| Crystal | System | Theory | Calculated minimum direct band gap [eV] |
|---|---|---|---|
| MoSeTe | nanosheet | HSE06@PBE | 1.776 |